PBEsol ΔSCF on r²SCAN+rVV10 geometries gives an F atom (in C4F5; bonded to C; one of 4 alike) of reacted hexafluorobutadiene (split into C4F5 (on Hf and O) and F (on Hf)) on F-terminated monoclinic HfO2(001) (7.6 bridging F/nm²) (coverage 0.95 × 10¹⁴ cm⁻²) (remark: not checked against measurements; one of several forms of this termination; the surface is metastable, as it has a lower form; other products may be lower) a core-level F 1s binding-energy shift relative to F bonded to C in gaseous C4F6, F-C 1.31 Å of -0.87 eV.